Calculated properties

| formula | space group | functional | result |
|---|---|---|---|
| Ni3HgSnS2 | R-3m | r²SCAN | shear modulus 37 GPa; Young's modulus 98 GPa |
| BaSrZr2O6 | I-42m | AFQMC on the volume (against r2SCAN) | correction by AFQMC to the volume -0.8 % |
| CsCuVF6 | C2/c | r2SCAN+U | density 4.27 g/cm³; energy above competing phases -14 meV/atom |
| Cs2NaUBr6 | Fm-3m | r2SCAN+rVV10 | theoretical least direct gap 1.66 eV |
| ordered K0.5Na0.5NiO2 | #8 | r2SCAN+U | theoretical band gap 0.78 eV |
| Bi3BrO4 | #123 | r2SCAN+rVV10 | density 8.94 g/cm³; energy above competing phases -7 meV/atom; cohesive energy 3.89 eV/atom |
| CoNiO6Ti2 | #146 | r2SCAN+U | volume 10.2 Å³/atom |
| Be11Fe6Gd2 | #166 | r²SCAN | volume 11.3 Å³/atom |